Calculated properties

According to r²SCAN, Fe2Pt3Ag [P4/mmm, #123] has a 3d-projected electron count per Fe site in the occupied bands of 6.5, a centroid of the occupied Fe 3d PDOS (EF = 0) of -3.49 eV, a 5d-projected electron count per Pt site in the occupied bands of 9.1, a centroid of the occupied Pt 5d PDOS (EF = 0) of -3.43 eV, a 4d-projected electron count per Ag site in the occupied bands of 9.8 and a centroid of the occupied Ag 4d PDOS (EF = 0) of -4.46 eV. According to r2SCAN+U, CoCO3 [Cmcm, #63] has a 3d-projected electron count per Co site in the occupied bands of 7.2, a normalized first moment of the occupied Co 3d projected density of states about the VBM of -2.49 eV, a 2p-projected electron count per C site in the occupied bands of 1.4, a normalized first moment of the occupied C 2p projected density of states about the VBM of -6.86 eV, a 2p-projected electron count per O site in the occupied bands of 4.8 and a normalized first moment of the occupied O 2p projected density of states about the VBM of -4.03 eV. According to r²SCAN, MgGa14Sn [Amm2, #38] has a 5p-projected electron count per Sn site in the occupied bands of 2.5 and a centroid of the occupied Sn 5p PDOS (EF = 0) of -3.25 eV. At the r²SCAN level, Hf2ZrIr [Cmcm, #63] shows a 5d-projected electron count per Hf site in the occupied bands of 3.0, a centroid of the occupied Hf 5d PDOS (EF = 0) of -2.13 eV, a 4d-projected electron count per Zr site in the occupied bands of 3.0, a centroid of the occupied Zr 4d PDOS (EF = 0) of -1.57 eV, a 5d-projected electron count per Ir site in the occupied bands of 7.9 and a centroid of the occupied Ir 5d PDOS (EF = 0) of -3.51 eV. At the r2SCAN+rVV10 level, ordered ReTe1.5S0.5 [P-1, #2] shows a 3p-projected electron count per S site in the occupied bands of 4.3 and a normalized first moment of the occupied S 3p projected density of states about the VBM of -4.84 eV. According to r²SCAN, LaSc5Ru6 [Immm, #71] has a 4d-projected electron count per Ru site in the occupied bands of 7.5 and a centroid of the occupied Ru 4d PDOS (EF = 0) of -1.76 eV. At the r²SCAN level, AgRhMo2O8 [P-3m1, #164] shows a 4d-projected electron count per Ag site in the occupied bands of 9.9, a normalized first moment of the occupied Ag 4d projected density of states about the VBM of -1.57 eV, a 4d-projected electron count per Rh site in the occupied bands of 7.1, a normalized first moment of the occupied Rh 4d projected density of states about the VBM of -2.60 eV, a 4d-projected electron count per Mo site in the occupied bands of 3.5 and a normalized first moment of the occupied Mo 4d projected density of states about the VBM of -5.11 eV. At the r²SCAN level, PaRhIn5 [P4/mmm] shows a 6d-projected electron count per Pa site in the occupied bands of 3.3, a centroid of the occupied Pa 6d PDOS (EF = 0) of -2.76 eV, a 5f-projected electron count per Pa site in the occupied bands of 1.7, a centroid of the occupied Pa 5f PDOS (EF = 0) of -0.54 eV, a 4d-projected electron count per Rh site in the occupied bands of 8.4 and a centroid of the occupied Rh 4d PDOS (EF = 0) of -2.47 eV. At the r²SCAN level, TbGa6 [P4/nbm, #125] shows a 5d-projected electron count per Tb site in the occupied bands of 2.2, a centroid of the occupied Tb 5d PDOS (EF = 0) of -2.62 eV, a 4s-projected electron count per Ga site in the occupied bands of 1.0, a centroid of the occupied Ga 4s PDOS (EF = 0) of -6.61 eV, a 4p-projected electron count per Ga site in the occupied bands of 2.0 and a centroid of the occupied Ga 4p PDOS (EF = 0) of -3.92 eV. At the r2SCAN+rVV10 level, PbLa2Br2 [R-3m] shows a 6s-projected electron count per Pb site in the occupied bands of 1.4, a normalized first moment of the occupied Pb 6s projected density of states about the VBM of -7.86 eV, a 6p-projected electron count per Pb site in the occupied bands of 3.0, a normalized first moment of the occupied Pb 6p projected density of states about the VBM of -0.91 eV, a 5d-projected electron count per La site in the occupied bands of 1.8 and a 4f-projected electron count per La site in the occupied bands of 0.2. At the r2SCAN+U level, CeYAc2O6 [P21/c] shows a 5d-projected electron count per Ce site in the occupied bands of 1.2, a normalized first moment of the occupied Ce 5d projected density of states about the VBM of -4.96 eV, a 4f-projected electron count per Ce site in the occupied bands of 1.2, a normalized first moment of the occupied Ce 4f projected density of states about the VBM of -0.49 eV, a 4d-projected electron count per Y site in the occupied bands of 1.2 and a normalized first moment of the occupied Y 4d projected density of states about the VBM of -4.90 eV. According to r²SCAN, Ca2Au4Zn3Sn [P-4m2, #115] has a 5d-projected electron count per Au site in the occupied bands of 9.8, a centroid of the occupied Au 5d PDOS (EF = 0) of -4.93 eV, a 3d-projected electron count per Zn site in the occupied bands of 10, a centroid of the occupied Zn 3d PDOS (EF = 0) of -7.57 eV, a 5s-projected electron count per Sn site in the occupied bands of 1.7 and a centroid of the occupied Sn 5s PDOS (EF = 0) of -7.54 eV. At the r²SCAN level, La4ZnGeO [Cmcm] shows a 4s-projected electron count per Ge site in the occupied bands of 1.4, a centroid of the occupied Ge 4s PDOS (EF = 0) of -7.87 eV, a 4p-projected electron count per Ge site in the occupied bands of 3.1, a centroid of the occupied Ge 4p PDOS (EF = 0) of -1.73 eV, a 2p-projected electron count per O site in the occupied bands of 4.7 and a centroid of the occupied O 2p PDOS (EF = 0) of -5.42 eV. According to r²SCAN, La2Ni2Al [Immm, #71] has a 5d-projected electron count per La site in the occupied bands of 2.4, a centroid of the occupied La 5d PDOS (EF = 0) of -2.05 eV, a 4f-projected electron count per La site in the occupied bands of 0.2, a centroid of the occupied La 4f PDOS (EF = 0) of -1.45 eV, a 3d-projected electron count per Ni site in the occupied bands of 8.9 and a centroid of the occupied Ni 3d PDOS (EF = 0) of -1.82 eV. According to r2SCAN+rVV10, C4H12Cl9NW3 [P-3m1, #164] has a 2p-projected electron count per N site in the occupied bands of 2.4, a normalized first moment of the occupied N 2p projected density of states about the VBM of -7.33 eV, a 1s-projected electron count per H site in the occupied bands of 0.6, a normalized first moment of the occupied H 1s projected density of states about the VBM of -6.40 eV, a 5d-projected electron count per W site in the occupied bands of 4.4 and a normalized first moment of the occupied W 5d projected density of states about the VBM of -3.38 eV. At the r²SCAN level, LaPdPtIn [R3m, #160] shows a 5d-projected electron count per Pt site in the occupied bands of 9.0, a centroid of the occupied Pt 5d PDOS (EF = 0) of -3.27 eV, a 5s-projected electron count per In site in the occupied bands of 1.2, a centroid of the occupied In 5s PDOS (EF = 0) of -6.24 eV, a 5p-projected electron count per In site in the occupied bands of 2.0 and a centroid of the occupied In 5p PDOS (EF = 0) of -3.03 eV. According to r²SCAN, MgGa2Sn2 [P4/mbm, #127] has a 5p-projected electron count per Sn site in the occupied bands of 2.4 and a centroid of the occupied Sn 5p PDOS (EF = 0) of -3.25 eV. According to r²SCAN, Cs3CeF7 [Cm] has a 5p-projected electron count per Cs site in the occupied bands of 5.9, a normalized first moment of the occupied Cs 5p projected density of states about the VBM of -4.46 eV, a 5d-projected electron count per Ce site in the occupied bands of 1.2, a normalized first moment of the occupied Ce 5d projected density of states about the VBM of -1.67 eV, a 4f-projected electron count per Ce site in the occupied bands of 0.8 and a normalized first moment of the occupied Ce 4f projected density of states about the VBM of -0.72 eV. At the r²SCAN level, GeO2 [R32, #155] shows a 4s-projected electron count per Ge site in the occupied bands of 0.5, a normalized first moment of the occupied Ge 4s projected density of states about the VBM of -7.42 eV, a 4p-projected electron count per Ge site in the occupied bands of 0.9, a normalized first moment of the occupied Ge 4p projected density of states about the VBM of -3.88 eV, a 2p-projected electron count per O site in the occupied bands of 5.0 and a normalized first moment of the occupied O 2p projected density of states about the VBM of -2.02 eV. According to r²SCAN, LaGe [Cmcm, #63] has a 4p-projected electron count per Ge site in the occupied bands of 2.7 and a centroid of the occupied Ge 4p PDOS (EF = 0) of -2.47 eV. According to r2SCAN+U, ZnMn3F8 [C222, #21] has a 3d-projected electron count per Zn site in the occupied bands of 10, a normalized first moment of the occupied Zn 3d projected density of states about the VBM of -4.64 eV, a 3d-projected electron count per Mn site in the occupied bands of 5.1, a normalized first moment of the occupied Mn 3d projected density of states about the VBM of -1.73 eV, a 2p-projected electron count per F site in the occupied bands of 5.8 and a normalized first moment of the occupied F 2p projected density of states about the VBM of -4.30 eV. At the r²SCAN level, LiSiBO4 [I-4, #82] shows a 3p-projected electron count per Si site in the occupied bands of 0.9, a normalized first moment of the occupied Si 3p projected density of states about the VBM of -4.40 eV, a 2p-projected electron count per B site in the occupied bands of 1.1, a normalized first moment of the occupied B 2p projected density of states about the VBM of -5.30 eV, a 2p-projected electron count per O site in the occupied bands of 5.1 and a normalized first moment of the occupied O 2p projected density of states about the VBM of -2.57 eV. According to r²SCAN, Cu2CoSn3S8 [R-3m, #166] has a 3d-projected electron count per Cu site in the occupied bands of 9.7, a centroid of the occupied Cu 3d PDOS (EF = 0) of -2.32 eV, a 3d-projected electron count per Co site in the occupied bands of 7.7, a centroid of the occupied Co 3d PDOS (EF = 0) of -1.77 eV, a 5s-projected electron count per Sn site in the occupied bands of 1.2 and a centroid of the occupied Sn 5s PDOS (EF = 0) of -8.83 eV. According to r2SCAN+rVV10, Sr2CuAs2 [C2/m, #12] has a 3d-projected electron count per Cu site in the occupied bands of 9.8, a centroid of the occupied Cu 3d PDOS (EF = 0) of -3.71 eV, a 4s-projected electron count per As site in the occupied bands of 1.7, a centroid of the occupied As 4s PDOS (EF = 0) of -11.10 eV, a 4p-projected electron count per As site in the occupied bands of 4.5 and a centroid of the occupied As 4p PDOS (EF = 0) of -3.00 eV. At the r²SCAN level, YMgGa3 [I-4m2, #119] shows a 4d-projected electron count per Y site in the occupied bands of 2.1, a centroid of the occupied Y 4d PDOS (EF = 0) of -2.32 eV, a 4s-projected electron count per Ga site in the occupied bands of 1.1, a centroid of the occupied Ga 4s PDOS (EF = 0) of -7.20 eV, a 4p-projected electron count per Ga site in the occupied bands of 2.5 and a centroid of the occupied Ga 4p PDOS (EF = 0) of -3.41 eV. According to r²SCAN, YHfCu2Sn2 [P-3m1, #164] has a 5s-projected electron count per Sn site in the occupied bands of 1.3, a centroid of the occupied Sn 5s PDOS (EF = 0) of -8.16 eV, a 5p-projected electron count per Sn site in the occupied bands of 3.3 and a centroid of the occupied Sn 5p PDOS (EF = 0) of -3.03 eV. According to r²SCAN, Sr2Au9Bi [R-3m, #166] has a 5d-projected electron count per Au site in the occupied bands of 9.8, a centroid of the occupied Au 5d PDOS (EF = 0) of -4.52 eV, a 6s-projected electron count per Bi site in the occupied bands of 2.0, a centroid of the occupied Bi 6s PDOS (EF = 0) of -10.79 eV, a 6p-projected electron count per Bi site in the occupied bands of 3.6 and a centroid of the occupied Bi 6p PDOS (EF = 0) of -2.28 eV. According to r2SCAN+rVV10, C8H6ClI [P1, #1] has a 2p-projected electron count per C site in the occupied bands of 3.1, a 1s-projected electron count per H site in the occupied bands of 0.7, a normalized first moment of the occupied H 1s projected density of states about the VBM of -6.13 eV, a 5p-projected electron count per I site in the occupied bands of 5.0, a normalized first moment of the occupied I 5p projected density of states about the VBM of -2.06 eV and a 3p-projected electron count per Cl site in the occupied bands of 5.1. At the r²SCAN level, Cr2GaC [R-3m, #166] shows a 2p-projected electron count per C site in the occupied bands of 3.3 and a centroid of the occupied C 2p PDOS (EF = 0) of -4.69 eV. At the r2SCAN+rVV10 level, BaCuSb [I41md] shows a 5p-projected electron count per Ba site in the occupied bands of 6.0, a normalized first moment of the occupied Ba 5p projected density of states about the VBM of -13.46 eV, a 3d-projected electron count per Cu site in the occupied bands of 9.8, a normalized first moment of the occupied Cu 3d projected density of states about the VBM of -2.64 eV, a 5s-projected electron count per Sb site in the occupied bands of 1.7 and a normalized first moment of the occupied Sb 5s projected density of states about the VBM of -8.96 eV. At the r²SCAN level, Ca3YIn4 [P4/mmm, #123] shows a 4d-projected electron count per Y site in the occupied bands of 2.1, a centroid of the occupied Y 4d PDOS (EF = 0) of -1.98 eV, a 5s-projected electron count per In site in the occupied bands of 1.5, a centroid of the occupied In 5s PDOS (EF = 0) of -5.44 eV, a 5p-projected electron count per In site in the occupied bands of 2.6 and a centroid of the occupied In 5p PDOS (EF = 0) of -1.73 eV. According to r²SCAN, La2Y2Pt3 [I213, #199] has a 5d-projected electron count per Pt site in the occupied bands of 8.9 and a centroid of the occupied Pt 5d PDOS (EF = 0) of -3.67 eV.